ordered Sr₀.₇₅Ca₀.₂₅Ag (No. 123); r2SCAN; DOS near E_F (about ±0.4 eV): 0.680 states/eV per atom
BiSnCu₂Au₂ (No. 107), Zn_Au defect (next to 1 Au, 4 Bi, 4 Cu and 1 Sn), on 1 of 10 sublattice sites; HSE06; DOS near E_F (about ±0.4 eV): 0.299 states/eV per atom
TiNb2Pt (P42/mmc), neutral Nb-on-Ti antisite, 32-atom cell; vdW-DF3-opt1; DOS near E_F (about ±0.4 eV): 0.939 states/eV per atom
B5N4As (Imm2, orthorhombic), substitutional zinc impurity at the boron site (next to 3 N), 10% Zn doping; GFN1-xTB (tight binding); DOS near E_F (about ±0.4 eV): 0.029 states/eV per atom
VNb₃Ta₄C₈ (No. 10), Va_Ta× defect (site 1 of 3), calculated in a cell of 32 atoms; HSE06; DOS near E_F (about ±0.4 eV): 0.298 states/eV per atom
tetragonal MoCoSr₂O₆; LDA (remark: not the ground state); DOS near E_F (about ±0.4 eV): 0.364 states/eV per atom; spin polarization P close to the Fermi level: -67.57 %; maximum site-projected spin moment: 2.556 μB
MoTa₄S₃Se₇ (No. 8), I_S defect (site 3 of 3), on 1 of 9 sublattice sites; r2SCAN; DOS near E_F (about ±0.4 eV): 0.507 states/eV per atom
PtIr₇ (No. 225), Ir_Pt× defect, calculated in a cell of 32 atoms; r²SCAN+SOC; DOS near E_F (about ±0.4 eV): 0.976 states/eV per atom
δ-YH₂; r²SCAN+SOC; DOS near E_F (about ±0.4 eV): 0.196 states/eV per atom
PtNi2Cu3Al6 (Fmm2), Fe substituting for Cu (next to 8 Al, 4 Cu and 2 Ni), 1 in 6; r2SCAN; DOS near E_F (about ±0.4 eV): 0.285 states/eV per atom; spin polarization P close to the Fermi level: -9.84 %; total magnetization of the cell: 1.797 μB; maximum site-projected spin moment: 1.701 μB
Bi₄CuTe₇ (No. 164); r²SCAN+D3(BJ); DOS near E_F (about ±0.4 eV): 0.416 states/eV per atom
AlNb₄C₃ MAX phase; r²SCAN+rVV10; DOS near E_F (about ±0.4 eV): 0.306 states/eV per atom
Zr₄Hf₂S₃ (No. 2); r2SCAN; DOS near E_F (about ±0.4 eV): 0.369 states/eV per atom; shear modulus (VRH average): 57.96 GPa; E_VRH: 151.6 GPa; ΔE_mix vs. P3̄m1 Zr₂S and P3̄m1 Hf₂S: 2.110 meV per atom; ν (Hill average): 0.308; polycrystalline longitudinal sound velocity: 5.255 km/s
GeSiC (No. 1), Pb_Ge defect (site 3 of 4), on 1 of 8 sublattice sites; r²SCAN+SOC; DOS near E_F (about ±0.4 eV): 0.129 states/eV per atom
WTi₂Si₂ (No. 127); r2SCAN; DOS near E_F (about ±0.4 eV): 0.426 states/eV per atom; elastic modulus C13: 112.1 GPa; elastic modulus C33: 257.7 GPa; elastic modulus C44: 145.3 GPa; ν (Hill average): 0.227; polycrystalline longitudinal sound velocity: 6.898 km/s
Rh₆ZrSc (No. 123); PBEsol; DOS near E_F (about ±0.4 eV): 0.954 states/eV per atom